DFT results

According to HSE06, Na2NiTiO4 (P2/m) (-0.75% biaxial strain in the (100) plane) has a theoretical band gap of 2.85 eV.

At the PBEsol level, TiTa (Cmmm, no. 65) (ε_[100] = -1.6%, uniaxial) shows a theoretical band gap of 0.00 eV.

According to HSEsol, TiSiC2 (P3m1, no. 156) (P3m1 configuration, 38% heteroatomic pairs) has a theoretical band gap of 1.25 eV.

At the PBE0 level, In2PSb (P-4m2, no. 115) (remark: doubtful: the run may have ended in a false, metastable or unconverged electronic or spin state) shows a theoretical band gap of 0.00 eV.

According to LDA, ScGa2BN4 (Pm, no. 6) has a theoretical band gap of 2.24 eV.

According to HSE06, CsLaZr2O6 (Amm2, no. 38) (remark: doubtful: the step to a band edge, which was taken from another method's bands, may not hold here) has a theoretical band gap of 4.64 eV.

At the LDA level, TaNbRu6 (P4/mmm, no. 123) ((001) plane strained biaxially by -0.8%) shows a theoretical band gap of 0.00 eV.

At the PBE0 level, SrTiO3 (Amm2, no. 38) shows a theoretical band gap of 4.13 eV. As measured, SrTiO3 (perovskite) has a band gap of 3.2 eV (n-type anode, band-gap light photon energy).

At the HSE06@PBE level, Ga5AlP4As2 (P3m1, no. 156) (ε_[11-20] = +0.8%, uniaxial) shows a theoretical band gap of 1.05 eV.

At the PBE level, Pb5STe4 (I4/mmm, no. 139) ([001], [100] shear strain component = +2.25%) shows a theoretical band gap of 0.40 eV.

At the HSE06@PBE level, a sheet of GeBi2Te4 shows a theoretical band gap of 0.73 eV.

At the r2SCAN level, CsSb2Se4 (P-1) (+3% biaxial strain in the (001) plane) shows a theoretical band gap of 1.18 eV.